First-principles data

We ran DD-RSH-CAM with spin-orbit coupling on GaMg₂CuSe₄ (No. 121) and found that its calculated excess of the least direct gap over the band gap by DD-RSH-CAM is 0.00 eV.
We ran r2SCAN on GaMo4Se8 (F-43m) and found that its density is 6.69 g/cm³, its energy above competing phases is 15 meV/atom and its cohesive energy is 4.21 eV/atom.